Computed values

AgAuCu₂ [Pmm2]; rSCAN; electronic density of states near the Fermi level (within about 0.2 eV) 0.265 states/eV per atom